{"compound": "a-SiO2 (4.1 OH/nm²)", "system": "1-hexene adsorbed, 1.45 nm² supercell", "method": "ωB97M-V//r2SCAN+rVV10", "remark": "not checked against measurements; one patch of a glass that a learned potential made; the slab has a lower form", "E_ads of the molecule (negative = bound) [eV]": -0.85}
{"compound": "As replacing Si at the coincidence-lattice interface between Si-terminated CoSi2(111) and N-terminated TaN(0001) in the WC structure", "system": "substitution at the most open Si site, coverage one solute per 0.86 nm², 7 and 12 surface cells matched, relative rotation 10.9°, TaN strained -2.2% and -2.2%", "method": "DFT (r2SCAN)", "remark": "not checked against measurements; an idealized interface, with no sites tried inside the TaN; a lower structure may exist; the clean interface may be only metastable", "E_seg relative to a substitutional site in bulk CoSi2 (negative if bound) [eV]": -0.27}
{"compound": "F-decorated MoS2 single layer, 5.7 F adatoms per nm²", "system": "removal of one surface atom as S2F(g), 1.40 nm² surface cell", "method": "HSE06//r2SCAN+rVV10", "remark": "not checked against measurements; a rebuilt layer, which a real surface needn't reach; an upper bound", "lowest removal energy found among the sites, with any ligands supplied by the surface [eV]": -0.48}
{"compound": "gaseous SeOCl2", "system": "name: dichlorooxoselenium", "method": "PBE0-D3(BJ)//ωB97X-D3(BJ)", "remark": "not checked against measurements", "vertical IP [eV]": 10.96, "ionization energy (adiabatic) [eV]": 10.71, "electron affinity at the fixed neutral geometry [eV]": 0.98, "vertical photodetachment energy of the anion [eV]": 4.39}
{"compound": "amorphous WO3 surface bearing 4.1 OH groups per square nanometer, a model of the native oxide on W metal", "system": "reaction MoCl5 → MoCl4* + Cl* at a full inhibitor layer of butanethiol (bound by BuSH + OH* → C4H9S* + H2O; 4.1 per nm²), less one molecule per cell,, 1.46 nm² supercell", "method": "r2SCAN+rVV10", "remark": "not checked against measurements; from a constrained structure, not a true saddle; one patch of a glass that a learned potential made", "transition-state energy relative to the separated reactants [eV]": 0.15, "barrier height measured from the adsorbed state [eV]": 1.49, "transition-state destabilization by the inhibitor (positive if raised), inhibited minus uninhibited surface at their respective best sites [eV]": 0.88}
{"compound": "gaseous MoI2", "method": "PBE0-D3(BJ)", "electric dipole moment [D]": 2.48, "highest occupied molecular orbital (HOMO) energy [eV]": -6.49, "computed HOMO-LUMO energy gap [eV]": 2.66, "E_ZPE [kJ/mol]": 2.9, "standard entropy S° at 298 K [J/(mol K)]": 350, "harmonic vibrational frequency of the most intense IR band [cm-1]": 260}
{"compound": "HfO2 in the polar orthorhombic Pca2_1 structure with La replacing 6.25% and Al replacing 6.25% of the cations, charge-balanced by vacancies on 3.12% of the O sites", "system": "zero stress, single Hf28La2Al2O62 SQS, single domain, axis 1 ∥ long axis, axis 3 ∥ P (fluorite reference)", "method": "DFT (PBEsol)", "remark": "not checked against measurements; the polar phase is strongly distorted", "33 component of the piezoelectric strain tensor d [pm/V]": -2.5, "31 component of the piezoelectric strain tensor d [pm/V]": -1.5, "32 component of the piezoelectric strain tensor d [pm/V]": -4.0, "15 component of the piezoelectric strain tensor d [pm/V]": -3.3, "24 component of the piezoelectric strain tensor d [pm/V]": 11.9, "substrate-clamped piezoelectric response d33,f along c [pm/V]": -4.22}
{"compound": "a-InGaZnO (In:Ga:Zn = 1:1:4)", "system": "O atom (bonded to 2 Ga and 2 Zn; 2.80 Å from the defect) at an O vacancy (charge 0; the missing O was bonded to 2 Ga and 1 Zn; nearest metals Ga at 1.4 Å, Ga at 1.6 Å, Zn at 1.7 Å, Ga at 3.1 Å and Ga at 3.5 Å)", "method": "HSE06 on r2SCAN geometries", "remark": "such values missed their lab check; a learned potential made the glass", "¹⁷O NMR quadrupolar coupling parameter C_Q [MHz]": 4.20}
{"compound": "bare Si(100), with buckled dimers (p(2×2)) versus amorphous SiO2 with 4.1 OH per nm²", "system": "initial uptake of SiHCl3 with no inhibitor, precursor at 10 Pa", "method": "transition-state theory on optB88-vdW//r2SCAN+rVV10 (no better than guessing on published processes)", "remark": "r2SCAN+rVV10 missed its lab check on sticking probabilities; first steps on ideal surfaces, not a film's selectivity; one patch of a glass that a learned potential made; the slab has a lower form; this approach missed its lab check on selectivity", "rate of uptake on bare silicon normalised to that on SiO2 (log10 of the ratio, 400 °C)": 4.2, "rate of uptake on bare silicon normalised to that on SiO2 (log10 of the ratio, 500 °C)": 3.9, "rate of uptake on bare silicon normalised to that on SiO2 (log10 of the ratio, 600 °C)": 3.3}
{"compound": "splitting of a free, rearranged TeO2Cl⁺ ion into neutral TeO2 and a singly charged chlorine cation", "method": "ωB97M-V//ωB97X-D3(BJ)", "remark": "not checked against measurements; unsure, as CCSD(T) disagrees", "ΔE of dissociation at 0 K [eV]": 4.83}
{"compound": "gas-phase dissociation Te(vinyl) → Te + C2H3", "method": "PBE0-D3(BJ)//ωB97X-D3(BJ)", "remark": "not checked against measurements", "bond cleavage energy at 0 K [eV]": 2.70}
{"compound": "S solute atom at a CSL interface of Cu(111) and Ru(0001)", "system": "area per solute 0.72 nm², surface cell ratio 13:12, relative rotation 16.1°, residual Ru strain -2.7% / -2.7%", "method": "RPBE", "remark": "not checked against measurements; an idealized interface, with no sites tried inside the Ru", "minimum segregation energy over all sites, relative to a substitutional site in bulk Cu (negative if bound) [eV]": -0.67}